Computed values

Task: estimate the DFT-PBEsol result for a neutral germanium vacancy (VGe) in tetragonal ordered Si1.5Ge0.5C (P-4m2, No. 115) (pure-element reservoirs, 48-atom supercell) (remark: doubtful).
Answer: formation energy -1.5 eV

Q: What does DFT-r2SCAN give for a neutral Sc vacancy (site 3 of 5) in MgSc14Hf (P4/mmm) (32-atom cell, from the pure elements)?
A: The formation energy is 1.9 eV.

Q: What does DFT-PBEsol give for a neutral Si vacancy (site 6 of 7) in GeSi7 (Pmn21) (32-atom cell, Si-rich) (remark: doubtful)?
A: The formation energy is 3.1 eV.

Task: estimate the SOGGA result for a neutral chlorine vacancy (VCl) in triclinic Ca2Cl2NiO10Te4 (P-1, No. 2) (pure-element reservoirs, 38-atom supercell) (remark: doubtful: it includes the strain energy of another functional's geometry).
Answer: formation energy 2.4 eV